formula	space group	case	method	electron effective mass [m_e]
Al2CO	Pmc2_1, orthorhombic	-	r2SCAN meta-GGA	0.33
CdO6SnTe	P312, trigonal	-	r2SCAN meta-GGA	0.28
BaZnGeSe4	I222	carriers: electrons	HSE06 with spin-orbit coupling where it matters	0.41
IMg2P	R-3m, rhombohedral	-	r2SCAN+rVV10	0.48